## LaAgF₄ (space group R3̄m)
PBEsol+D3(BJ) results
remark: without LO-TO splitting
top zone-centre optical mode: 410 cm⁻¹